Simulation summary

crystal & symmetry & theory & remark & result \\
\hline
HfSe$_3$ & #11 & HSE06+D3 & - & formation energy -1.2 eV per atom \\
Pr$_7$TiNi$_8$Bi$_8$ & #216 & r²SCAN & 4f moments left out & magnetic moment 0.0 Bohr magnetons per atom \\